Relaxed structures from a DFT study of these cases:
- an O vacancy with added H near the interface of Al2O3 on GaN(0001)
- an O vacancy near the interface of Al2O3 on GaN(0001)

They can include metastable forms and reference structures, such as a clean host or a free molecule. Learned potentials proposed many of the starting structures, and made any amorphous part.

A periodic cell (Al52Ga75H5N75O78, charge +2, net moment 1 μB), relaxed in r2SCAN:
285
Lattice="11.4785 0 0 -0.4415 11.47 0 -0.3313 -0.3754 23.6772" pbc="T T T"
N 0.789 10.071 0.023
N 8.769 2.431 0.115
N 2.535 3.995 0.092
N 9.993 7.804 0.072
N 6.961 8.519 0.147
N 6.545 0.155 0.223
N 0.344 1.67 0.19
N 10.981 4.751 0.158
N 4.733 6.265 0.179
N 3.908 9.364 0.198
N 9.158 10.865 0.241
N 1.692 7.048 0.263
Ga 5.146 1.454 0.688
Ga 2.159 2.183 0.721
Ga 7.353 3.665 0.729
Ga 9.594 6.001 0.737
Ga 8.314 0.694 0.85
Ga 10.504 2.987 0.811
Ga 4.311 4.455 0.766
Ga 1.244 5.235 0.838
Ga 6.54 6.716 0.768
Ga 3.466 7.578 0.845
Ga 0.297 8.318 0.757
Ga 8.711 9.045 0.825
Ga 5.664 9.816 0.849
Ga 2.532 10.611 0.761
Ga 10.966 11.32 0.789
N 5.182 1.424 2.661
N 2.111 2.188 2.679
N 10.501 2.953 2.739
N 7.395 3.704 2.681
N 4.309 4.473 2.713
N 9.604 6.006 2.695
N 6.53 6.762 2.712
N 0.327 8.308 2.707
N 2.533 10.605 2.711
N 10.947 11.361 2.724
N 8.287 0.671 2.765
N 1.23 5.248 2.762
N 3.433 7.553 2.766
N 8.726 9.068 2.753
N 5.65 9.837 2.765
Ga 5.631 3.196 3.35
Ga 6.508 0.17 3.375
Ga 3.425 0.919 3.354
Ga 0.355 1.675 3.372
Ga 8.73 2.456 3.386
Ga 2.548 3.96 3.378
Ga 10.933 4.743 3.381
Ga 7.846 5.486 3.355
Ga 4.758 6.259 3.365
Ga 1.657 7.041 3.386
Ga 10.05 7.785 3.376
Ga 6.965 8.548 3.392
Ga 3.865 9.345 3.385
Ga 0.78 10.084 3.382
Ga 9.177 10.857 3.387
N 6.512 0.168 5.316
N 3.418 0.92 5.306
N 0.342 1.675 5.321
N 8.731 2.451 5.33
N 5.636 3.207 5.298
N 2.535 3.968 5.328
N 10.93 4.737 5.331
N 7.842 5.499 5.301
N 4.752 6.274 5.311
N 1.652 7.033 5.331
N 10.053 7.79 5.323
N 6.962 8.572 5.331
N 3.861 9.343 5.326
N 0.773 10.084 5.326
N 9.175 10.862 5.331
Ga 4.31 4.485 5.937
Ga 6.524 6.782 5.946
Ga 3.421 7.553 5.95
Ga 8.281 0.662 5.968
Ga 5.18 1.43 5.957
Ga 2.098 2.185 5.983
Ga 10.501 2.949 5.976
Ga 7.398 3.721 5.957
Ga 1.214 5.25 5.98
Ga 9.602 6.009 5.964
Ga 0.334 8.306 5.984
Ga 8.737 9.076 5.969
Ga 5.63 9.855 5.96
Ga 2.531 10.611 5.971
Ga 10.941 11.364 5.985
N -0.086 -0.112 7.939
N 8.28 0.658 7.92
N 5.166 1.439 7.901
N 2.087 2.186 7.944
N 10.504 2.94 7.936
N 7.399 3.724 7.907
N 4.307 4.497 7.88
N 9.594 6.008 7.913
N 6.529 6.806 7.889
N 3.412 7.56 7.898
N 0.337 8.299 7.937
N 8.752 9.082 7.918
N 5.621 9.874 7.907
N 2.518 10.613 7.919
N 1.205 5.248 7.951
Ga 8.725 2.441 8.546
Ga 5.623 3.217 8.519
Ga 2.559 3.972 8.537
Ga 7.825 5.516 8.548
Ga 4.756 6.292 8.484
Ga 6.965 8.609 8.511
Ga 3.851 9.351 8.536
Ga 6.5 0.195 8.567
Ga 3.417 0.91 8.578
Ga 0.329 1.653 8.614
Ga 10.896 4.735 8.569
Ga 1.665 7.04 8.574
Ga 10.053 7.78 8.569
Ga 0.777 10.071 8.611
Ga 9.184 10.872 8.575
N 4.764 6.318 10.409
N 6.973 8.668 10.447
N 6.468 0.259 10.524
N 3.393 0.901 10.538
N 8.725 2.447 10.491
N 5.617 3.239 10.459
N 2.586 3.972 10.505
N 10.862 4.734 10.55
N 7.788 5.525 10.512
N 10.053 7.752 10.524
N 3.84 9.367 10.478
N 9.207 10.891 10.524
N 0.319 1.625 10.612
N 1.684 7.011 10.569
N 0.784 10.01 10.581
Ga 1.205 5.201 11.019
Ga 2.105 2.191 11.13
Ga 10.459 2.922 11.14
Ga 7.383 3.712 11.059
Ga 4.365 4.557 11.062
Ga 6.491 6.87 11.057
Ga 3.475 7.585 11.083
Ga 8.762 9.115 11.064
Ga 5.612 9.928 11.063
Ga 8.267 0.664 11.192
Ga 5.111 1.518 11.194
Ga 9.518 6.017 11.214
Ga 0.325 8.224 11.237
Ga 2.522 10.59 11.217
Ga -0.52 11.265 11.301
H 8.307 0.609 12.728
O 6.548 7.406 12.829
O 7.333 3.367 12.902
O 4.808 4.805 12.901
O 1.045 4.983 12.866
O 3.878 7.533 12.893
O 9.066 8.999 12.906
O 5.306 10.04 12.881
O 4.683 2.004 13.006
O 1.863 2.369 12.972
O 10.414 2.997 13.111
O 8.983 6.15 13.076
O 0.203 7.839 13.145
O -0.25 10.716 13.121
O 2.537 10.794 13.103
Al 8.11 7.717 13.608
Al 0.601 3.456 13.731
Al 5.638 3.356 13.761
Al 5.27 8.431 13.785
Al 8.754 2.921 13.929
Al 4.051 6.081 13.894
Al 0.832 6.372 13.934
Al 10.575 9.213 14.035
Al 4.137 10.94 13.976
Al 3.02 2.327 14.345
Al 1.136 11.073 14.348
O 2.442 6.189 14.722
O 8.69 1.353 14.785
Al 9.342 5.74 14.771
O 6.953 8.641 14.841
O -0.331 5.401 14.94
O 5.594 0.512 15.004
O 4.167 3.613 14.975
O 9.597 7.63 15.033
O 4.282 9.456 14.994
O 5.076 6.848 15.091
O 3.143 0.692 15.17
O 9.005 4.065 15.24
O 0.472 0.738 15.256
O 6.701 3.036 15.265
O 1.462 3.097 15.272
O 0.659 9.531 15.271
O 9.445 10.254 15.253
Al 10.188 0.521 15.409
Al 7.057 1.229 15.609
O 7.602 5.999 15.738
Al 7.909 9.711 15.901
Al 6.49 7.348 16.114
Al 7.493 4.286 16.349
Al 2.518 6.543 16.444
Al 4.545 0.867 16.491
Al 0.687 2.074 16.599
O 7.258 11.145 16.566
Al 4.326 3.975 16.689
Al -0.152 5.294 16.726
Al 4.116 9.216 16.681
O 10.358 1.596 16.813
O 0.806 6.771 16.816
Al 9.535 7.738 16.808
O 2.699 8.23 16.867
Al 0.939 8.832 16.893
O 7.942 8.371 17.095
O 6.17 1.482 17.235
O 3.828 2.38 17.258
O 9.812 6.086 17.319
O 5.911 4.531 17.391
O 3.209 5.225 17.386
O 5.372 8.094 17.374
O 0.118 3.719 17.475
O 4.035 10.8 17.484
O 10.697 8.782 17.577
O 8.539 3.964 17.908
Al 9.535 2.525 18.029
Al 7.149 0.373 18.086
O 1.529 1.474 18.149
O 1.533 9.818 18.433
O 8.488 1.235 18.749
Al 3.247 2.294 18.913
Al 9.19 5.45 18.891
Al 5.061 7.688 19.063
Al 1.565 -0.027 19.158
Al 5.779 4.61 19.181
Al 10.316 9.375 19.215
O 2.182 3.699 19.348
O 8.702 10.153 19.341
O 5.956 10.758 19.268
O -0.608 11.081 19.277
Al 0.371 3.471 19.355
Al 2.913 5.342 19.358
O 4.629 6.018 19.386
O 1.722 6.682 19.446
O 3.789 8.858 19.436
Al 4.129 10.684 19.371
O 10.565 2.253 19.464
O 10.848 5.006 19.507
Al 9.877 0.546 19.64
O 3.399 0.6 19.582
Al 1.983 8.492 19.64
O 4.83 3.2 19.692
O 7.461 5.388 19.756
Al 7.163 9.604 19.814
H 7.267 6.351 19.929
O 9.541 7.128 19.864
O 6.585 7.953 19.934
Al -0.06 6.66 19.996
O 0.167 8.498 20.087
O 1.592 -0.273 21.116
O 0.579 3.542 21.312
O 3.008 5.16 21.302
O 4.013 10.673 21.339
O 9.307 0.631 21.372
O 6.95 2.732 21.418
O 5.684 4.839 21.509
O 2.071 8.686 21.462
O 3.416 2.287 21.574
Al 5.164 3.002 21.584
O 9.127 3.868 21.552
O 10.064 9.331 21.635
O 7.237 9.732 21.589
Al 3.151 0.465 21.695
O -0.432 6.287 21.722
O 4.813 7.687 21.714
Al 7.442 4.55 21.828
Al 9.675 7.499 21.819
Al 0.505 9.616 21.777
Al 8.53 2.153 21.933
Al 2.245 3.641 21.889
Al 6.591 8.091 21.948
Al 10.741 4.517 21.978
Al 4.403 5.957 22.015
Al 3.669 9.057 22.033
Al 8.77 10.464 22.107
H 0.01 1.295 22.845
H 6.227 -0.285 22.881
H 1.35 6.66 22.921
N 5.265 2.838 23.636
N 3.083 0.495 23.655
N 7.52 5.066 23.675

A periodic cell (Al52Ga75H5N75O78, charge +2, net moment 1 μB), relaxed in r2SCAN:
285
Lattice="11.4785 0 0 -0.4415 11.47 0 -0.3313 -0.3754 23.6772" pbc="T T T"
N 0.813 10.065 0.019
N 8.786 2.429 0.141
N 2.555 3.994 0.096
N 10.018 7.81 0.075
N 6.991 8.539 0.054
N 0.362 1.67 0.189
N 11.003 4.751 0.181
N 4.752 6.281 0.162
N 3.945 9.361 0.192
N 9.168 10.865 0.192
N 6.553 0.171 0.261
N 1.711 7.047 0.261
Ga 5.161 1.464 0.709
Ga 2.179 2.178 0.715
Ga 7.375 3.695 0.691
Ga 9.6 6.002 0.718
Ga 6.579 6.733 0.703
Ga 10.52 2.986 0.82
Ga 4.333 4.467 0.759
Ga 1.265 5.235 0.845
Ga 3.487 7.58 0.837
Ga 0.313 8.313 0.755
Ga 8.724 9.051 0.795
Ga 5.703 9.813 0.835
Ga 2.559 10.608 0.753
Ga 10.972 11.314 0.766
Ga 8.334 0.691 0.852
N 5.19 1.429 2.68
N 2.122 2.188 2.679
N 10.513 2.955 2.749
N 7.405 3.716 2.665
N 4.32 4.481 2.711
N 9.611 6.009 2.687
N 6.546 6.773 2.672
N 0.338 8.309 2.708
N 8.734 9.073 2.734
N 2.547 10.606 2.707
N 10.954 11.359 2.711
N 8.301 0.672 2.771
N 1.242 5.251 2.769
N 3.443 7.557 2.762
N 5.665 9.835 2.758
Ga 5.646 3.206 3.344
Ga 7.851 5.494 3.34
Ga 4.777 6.267 3.349
Ga 6.52 0.169 3.371
Ga 3.433 0.92 3.357
Ga 0.363 1.674 3.368
Ga 8.734 2.464 3.378
Ga 2.56 3.962 3.376
Ga 10.939 4.749 3.377
Ga 1.668 7.044 3.386
Ga 10.055 7.788 3.363
Ga 6.978 8.548 3.381
Ga 3.879 9.347 3.379
Ga 0.789 10.086 3.374
Ga 9.187 10.856 3.383
N 6.514 0.167 5.318
N 3.418 0.921 5.312
N 0.343 1.676 5.324
N 8.729 2.455 5.33
N 5.639 3.212 5.3
N 2.537 3.969 5.331
N 10.929 4.741 5.333
N 7.842 5.504 5.296
N 4.757 6.278 5.305
N 1.654 7.036 5.335
N 10.052 7.794 5.32
N 6.965 8.572 5.328
N 3.865 9.345 5.326
N 0.775 10.086 5.325
N 9.177 10.862 5.333
Ga 4.312 4.489 5.934
Ga 6.526 6.785 5.946
Ga 3.423 7.554 5.947
Ga 8.283 0.664 5.966
Ga 5.183 1.432 5.953
Ga 2.098 2.186 5.983
Ga 10.499 2.952 5.973
Ga 7.399 3.727 5.957
Ga 1.213 5.251 5.978
Ga 9.599 6.014 5.963
Ga 0.332 8.308 5.981
Ga 8.737 9.077 5.97
Ga 5.633 9.855 5.96
Ga 2.533 10.611 5.97
Ga 10.941 11.365 5.985
N -0.094 -0.112 7.945
N 8.273 0.66 7.925
N 5.161 1.438 7.904
N 10.495 2.943 7.941
N 7.392 3.731 7.915
N 4.299 4.499 7.884
N 9.582 6.013 7.921
N 6.521 6.808 7.896
N 3.402 7.56 7.903
N 0.324 8.3 7.942
N 8.741 9.083 7.926
N 5.615 9.873 7.914
N 2.512 10.612 7.923
N 2.081 2.186 7.951
N 1.192 5.249 7.955
Ga 8.716 2.442 8.548
Ga 5.615 3.217 8.519
Ga 2.546 3.975 8.538
Ga 4.748 6.294 8.486
Ga 6.956 8.609 8.524
Ga 3.844 9.35 8.539
Ga 6.493 0.194 8.572
Ga 3.412 0.909 8.579
Ga 0.321 1.655 8.614
Ga 10.883 4.738 8.574
Ga 7.815 5.521 8.56
Ga 1.65 7.039 8.575
Ga 10.041 7.783 8.579
Ga 0.77 10.071 8.613
Ga 9.175 10.873 8.58
N 4.746 6.32 10.416
N 6.454 0.255 10.537
N 3.384 0.897 10.546
N 8.708 2.448 10.498
N 5.6 3.236 10.464
N 2.563 3.976 10.511
N 7.767 5.532 10.537
N 10.03 7.759 10.544
N 6.954 8.666 10.469
N 3.825 9.362 10.487
N 9.191 10.89 10.536
N 0.305 1.626 10.619
N 10.835 4.739 10.565
N 1.655 7.007 10.578
N 0.772 10.008 10.588
Ga 1.178 5.198 11.037
Ga 2.094 2.187 11.127
Ga 10.443 2.921 11.145
Ga 7.365 3.712 11.065
Ga 4.345 4.554 11.054
Ga 6.465 6.875 11.08
Ga 3.445 7.578 11.076
Ga 8.741 9.119 11.087
Ga 5.592 9.929 11.079
Ga 8.253 0.666 11.201
Ga 5.099 1.517 11.206
Ga 9.495 6.027 11.241
Ga 2.51 10.587 11.226
Ga 0.304 8.227 11.251
Ga -0.533 11.263 11.302
H 8.291 0.613 12.739
O 7.311 3.374 12.911
O 4.762 4.792 12.899
O 0.991 4.97 12.892
O 6.485 7.424 12.87
O 3.8 7.502 12.901
O 9.007 9.011 12.944
O 5.264 10.028 12.902
O 4.679 1.991 13.032
O 1.875 2.358 12.972
O 10.404 2.98 13.125
O 8.947 6.193 13.127
O -0.267 10.694 13.123
O 2.519 10.775 13.117
O 0.143 7.831 13.167
Al 8.052 7.73 13.642
Al 0.603 3.41 13.729
Al 5.62 3.359 13.774
Al 5.167 8.417 13.774
Al 8.738 2.937 13.934
Al 3.941 6.027 13.887
Al 0.762 6.36 13.961
Al 4.11 10.953 14.016
Al 10.545 9.216 14.052
Al 1.119 11.046 14.349
Al 3.025 2.323 14.358
O 2.362 6.172 14.749
O 8.682 1.372 14.807
Al 9.3 5.784 14.83
O 5.615 0.49 15.034
O 4.153 3.635 14.99
O -0.392 5.463 15.011
O 6.927 8.575 14.96
O 4.264 9.44 15.024
O 4.947 6.799 15.094
O 9.517 7.689 15.13
O 0.484 0.74 15.234
O 3.174 0.676 15.17
O 8.956 4.101 15.222
O 9.434 10.286 15.242
O 6.674 3.038 15.282
O 1.465 3.085 15.273
O 0.637 9.521 15.3
Al 10.201 0.548 15.4
Al 7.056 1.246 15.632
O 7.558 6.022 15.811
Al 7.907 9.739 15.872
Al 6.314 7.227 16.072
Al 7.483 4.271 16.383
Al 4.553 0.863 16.514
Al 2.466 6.516 16.476
Al 0.712 2.066 16.617
O 7.266 11.143 16.608
Al 4.339 3.979 16.72
Al 4.112 9.194 16.722
O 10.386 1.594 16.808
Al -0.22 5.314 16.803
O 0.767 6.775 16.894
Al 9.56 7.781 16.908
O 2.7 8.202 16.875
Al 0.938 8.839 16.939
O 6.178 1.495 17.262
O 3.838 2.376 17.265
O 8.021 8.601 17.315
O 5.92 4.549 17.417
O 3.208 5.222 17.4
O 9.729 6.112 17.374
O 5.438 8.087 17.431
O 0.118 3.718 17.486
O 4.061 10.789 17.49
O 10.72 8.811 17.667
O 8.564 3.935 17.855
Al 9.584 2.534 18.031
Al 7.171 0.42 18.126
O 1.559 1.428 18.13
O 1.564 9.804 18.449
O 8.536 1.235 18.757
Al 3.31 2.294 18.948
Al 7.343 9.254 18.86
Al 9.091 5.432 18.971
Al 1.584 -0.045 19.165
Al 5.877 4.606 19.249
Al 5.082 7.65 19.176
O 6.072 10.612 19.171
O 2.197 3.679 19.349
O -0.593 11.055 19.328
Al 0.379 3.499 19.379
Al 2.935 5.323 19.373
O 4.65 5.985 19.411
O 3.81 8.846 19.406
Al 10.321 9.336 19.361
Al 4.192 10.654 19.364
O 10.614 2.245 19.461
O 10.821 5.022 19.488
O 1.737 6.667 19.462
O 8.697 10.12 19.487
O 3.46 0.584 19.585
Al 9.913 0.554 19.663
O 4.863 3.185 19.69
Al 2.017 8.474 19.659
O 9.575 7.215 19.85
O 7.522 5.154 19.883
O 6.645 8.038 19.897
Al -0.059 6.656 20.005
O 0.231 8.492 20.156
H 6.671 10.404 20.884
O 1.649 -0.289 21.113
O 0.598 3.569 21.312
O 3.012 5.163 21.307
O 4.099 10.666 21.322
O 9.341 0.657 21.38
O 6.961 2.67 21.429
O 5.666 4.788 21.536
O 2.143 8.688 21.474
O 3.432 2.282 21.567
Al 5.189 2.988 21.602
O 9.178 3.805 21.58
O 4.864 7.681 21.627
O 10.071 9.347 21.606
Al 3.202 0.458 21.681
Al 7.476 4.545 21.661
O -0.469 6.275 21.72
O 7.051 9.966 21.676
Al 9.656 7.518 21.821
Al 6.653 8.164 21.798
Al 0.562 9.604 21.784
Al 2.265 3.642 21.894
Al 8.545 2.15 21.967
Al 10.749 4.506 22.007
Al 4.429 5.949 21.995
Al 3.736 9.053 22.035
Al 8.762 10.48 22.04
H 0.018 1.303 22.845
H 6.238 -0.262 22.922
H 1.372 6.653 22.919
N 3.111 0.49 23.648
N 5.277 2.836 23.649
N 7.55 5.08 23.593

A periodic cell (Al52Ga75H5N75O78, charge +2, net moment 1 μB), relaxed in r2SCAN:
285
Lattice="11.4785 0 0 -0.4415 11.47 0 -0.3313 -0.3754 23.6772" pbc="T T T"
N 10.023 7.792 0.045
N 0.796 10.09 0.038
N 8.767 2.41 0.143
N 2.556 3.981 0.082
N 11.006 4.742 0.064
N 6.962 8.513 0.114
N 6.544 0.145 0.226
N 0.351 1.668 0.187
N 4.724 6.267 0.192
N 1.703 7.053 0.217
N 3.895 9.354 0.185
N 9.162 10.859 0.255
Ga 5.154 1.447 0.702
Ga 2.165 2.178 0.721
Ga 7.359 3.677 0.697
Ga 9.599 5.97 0.676
Ga 6.558 6.702 0.728
Ga 10.51 2.991 0.786
Ga 4.323 4.45 0.771
Ga 1.255 5.205 0.801
Ga 0.302 8.355 0.765
Ga 8.71 9.03 0.807
Ga 5.665 9.803 0.829
Ga 2.543 10.615 0.771
Ga 10.962 11.331 0.8
Ga 8.309 0.68 0.866
Ga 3.501 7.583 0.884
N 5.186 1.418 2.672
N 2.116 2.188 2.679
N 10.51 2.957 2.72
N 7.4 3.707 2.663
N 4.313 4.472 2.718
N 1.235 5.251 2.727
N 9.614 5.998 2.651
N 6.54 6.758 2.686
N 0.339 8.306 2.698
N 8.733 9.059 2.737
N 2.541 10.605 2.717
N 10.952 11.36 2.731
N 8.29 0.664 2.777
N 3.441 7.554 2.787
N 5.652 9.83 2.752
Ga 5.642 3.195 3.343
Ga 7.856 5.484 3.333
Ga 6.511 0.161 3.377
Ga 3.43 0.921 3.36
Ga 0.358 1.68 3.369
Ga 8.734 2.459 3.37
Ga 2.552 3.962 3.37
Ga 10.938 4.744 3.361
Ga 4.776 6.253 3.363
Ga 1.662 7.034 3.383
Ga 10.053 7.772 3.355
Ga 6.97 8.541 3.376
Ga 3.874 9.35 3.395
Ga 0.787 10.086 3.386
Ga 9.181 10.848 3.385
N 6.514 0.165 5.317
N 3.42 0.922 5.311
N 0.345 1.677 5.318
N 8.735 2.453 5.318
N 5.64 3.208 5.293
N 2.537 3.971 5.321
N 10.936 4.739 5.314
N 7.85 5.501 5.285
N 4.76 6.275 5.308
N 1.656 7.031 5.324
N 10.059 7.788 5.306
N 6.966 8.571 5.319
N 3.866 9.345 5.332
N 0.778 10.083 5.327
N 9.179 10.859 5.328
Ga 7.404 3.723 5.946
Ga 4.314 4.485 5.931
Ga 6.532 6.782 5.938
Ga 3.426 7.552 5.948
Ga 8.286 0.663 5.96
Ga 5.185 1.431 5.955
Ga 2.1 2.189 5.981
Ga 10.503 2.952 5.967
Ga 1.217 5.25 5.977
Ga 9.607 6.009 5.953
Ga 0.337 8.304 5.98
Ga 8.742 9.072 5.96
Ga 5.637 9.853 5.962
Ga 2.535 10.612 5.976
Ga 10.944 11.365 5.981
N -0.083 -0.11 7.936
N 8.282 0.66 7.914
N 5.168 1.441 7.899
N 2.09 2.191 7.943
N 10.505 2.945 7.927
N 7.401 3.728 7.897
N 4.307 4.501 7.876
N 1.206 5.252 7.948
N 9.597 6.011 7.904
N 6.532 6.809 7.882
N 3.413 7.562 7.897
N 0.34 8.301 7.934
N 8.756 9.083 7.91
N 5.625 9.875 7.909
N 2.521 10.615 7.922
Ga 8.726 2.444 8.537
Ga 5.624 3.221 8.513
Ga 2.559 3.978 8.539
Ga 7.827 5.518 8.539
Ga 4.76 6.295 8.482
Ga 6.97 8.61 8.509
Ga 3.854 9.352 8.538
Ga 6.502 0.198 8.567
Ga 3.419 0.914 8.578
Ga 0.331 1.658 8.608
Ga 10.898 4.738 8.564
Ga 1.667 7.043 8.576
Ga 10.056 7.783 8.565
Ga 0.779 10.073 8.612
Ga 9.186 10.874 8.569
N 4.767 6.325 10.407
N 6.979 8.672 10.445
N 6.465 0.264 10.526
N 3.393 0.907 10.538
N 8.723 2.452 10.481
N 5.614 3.245 10.452
N 2.583 3.982 10.509
N 10.862 4.739 10.545
N 7.789 5.529 10.503
N 10.056 7.759 10.521
N 3.841 9.371 10.481
N 9.208 10.896 10.52
N 0.32 1.633 10.606
N 1.685 7.016 10.574
N 0.785 10.015 10.584
Ga 7.38 3.717 11.049
Ga 1.201 5.208 11.03
Ga 2.105 2.197 11.129
Ga 10.456 2.926 11.132
Ga 4.365 4.564 11.062
Ga 6.496 6.874 11.057
Ga 3.478 7.587 11.089
Ga 8.767 9.121 11.066
Ga 5.616 9.929 11.062
Ga 8.268 0.67 11.186
Ga 5.108 1.528 11.197
Ga 9.518 6.024 11.202
Ga 0.325 8.229 11.244
Ga 2.524 10.596 11.22
Ga -0.519 11.275 11.297
H 8.316 0.62 12.722
O 6.561 7.41 12.828
O 7.32 3.373 12.889
O 4.799 4.817 12.901
O 1.011 4.993 12.88
O 3.882 7.531 12.899
O 9.077 9.014 12.912
O 5.319 10.026 12.882
O 4.667 2.033 13.002
O 1.855 2.373 12.972
O 10.404 2.994 13.102
O 8.985 6.172 13.059
O -0.245 10.747 13.119
O 2.548 10.806 13.109
O 0.196 7.851 13.155
Al 8.116 7.738 13.616
Al 0.588 3.45 13.725
Al 5.627 3.373 13.76
Al 5.284 8.415 13.792
Al 8.738 2.921 13.914
Al 4.043 6.081 13.907
Al 0.812 6.381 13.955
Al 10.583 9.248 14.038
Al 4.151 10.911 13.97
Al 3.015 2.349 14.347
Al 1.14 11.111 14.354
Al 9.328 5.743 14.741
O 2.431 6.203 14.73
O 8.669 1.359 14.778
O 6.958 8.643 14.848
O 5.564 0.52 14.991
O 4.156 3.637 14.985
O -0.36 5.429 14.976
O 4.291 9.443 14.999
O 5.095 6.842 15.086
O 9.576 7.62 15.06
O 3.108 0.72 15.186
O 8.983 4.079 15.205
O 9.438 10.28 15.247
O 0.463 0.761 15.266
O 6.688 3.046 15.255
O 1.445 3.122 15.267
O 0.655 9.559 15.255
Al 10.179 0.549 15.403
Al 7.032 1.236 15.594
O 7.635 6.019 15.785
Al 7.912 9.72 15.907
Al 6.489 7.354 16.138
Al 7.484 4.292 16.349
Al 4.514 0.878 16.487
Al 2.496 6.557 16.454
Al 0.676 2.118 16.601
O 7.231 11.151 16.555
Al 4.323 3.994 16.708
Al 4.112 9.209 16.689
O 10.347 1.657 16.786
Al -0.191 5.336 16.765
O 0.778 6.816 16.803
Al 9.489 7.699 16.843
O 2.677 8.249 16.866
Al 0.915 8.84 16.865
O 7.919 8.389 17.114
O 6.143 1.496 17.214
O 3.805 2.394 17.269
O 5.909 4.547 17.396
O 3.197 5.25 17.394
O 5.35 8.079 17.389
O 0.148 3.784 17.508
O 9.848 6.12 17.539
O 10.655 8.819 17.517
O 4.019 10.8 17.478
O 8.546 3.96 17.849
Al 9.487 2.514 18.025
Al 7.109 0.385 18.069
O 1.466 1.555 18.197
O 1.482 9.84 18.429
O 8.463 1.215 18.737
Al 3.33 2.336 18.964
Al 9.067 5.363 19.051
Al 5.069 7.679 19.095
Al 10.363 9.478 19.122
Al 1.573 0.023 19.156
Al 5.844 4.612 19.214
Al 0.417 3.379 19.324
O 5.932 10.791 19.268
O -0.605 11.152 19.265
O 10.522 2.257 19.447
O 2.22 3.711 19.38
Al 2.913 5.359 19.364
O 4.629 6.005 19.422
O 1.674 6.667 19.426
O 3.749 8.841 19.434
O 8.722 10.154 19.354
Al 4.108 10.672 19.366
O 3.384 0.603 19.558
Al 1.933 8.487 19.613
Al 9.853 0.567 19.654
O 4.858 3.189 19.692
O 10.808 4.898 19.721
Al 7.155 9.658 19.825
O 7.461 5.097 19.897
Al -0.115 6.642 19.933
O 6.546 8.044 19.964
O 0.091 8.465 20.01
O 9.502 6.971 20.053
O 1.582 -0.263 21.121
O 0.619 3.374 21.309
O 2.943 5.196 21.333
O 3.975 10.65 21.329
O 9.315 0.627 21.385
O 6.912 2.635 21.444
O 2.003 8.669 21.449
O 3.434 2.265 21.566
Al 5.167 2.97 21.611
O 9.11 3.752 21.568
O 5.611 4.766 21.585
O 7.227 9.792 21.602
Al 3.146 0.454 21.712
Al 7.418 4.517 21.667
O 4.787 7.671 21.716
O 10.081 9.347 21.663
Al 10.734 4.358 21.824
O -0.346 6.264 21.763
Al 9.54 7.555 21.806
Al 0.48 9.652 21.802
Al 2.265 3.617 21.875
Al 6.587 8.11 21.89
Al 8.487 2.105 21.97
Al 4.388 5.939 22.019
Al 3.63 9.028 22.01
Al 8.772 10.472 22.121
H 0.22 6.453 22.54
H 0.025 1.293 22.842
H 6.239 -0.286 22.884
H 1.679 6.74 22.92
N 7.53 5.061 23.595
N 3.088 0.49 23.662
N 5.261 2.82 23.663
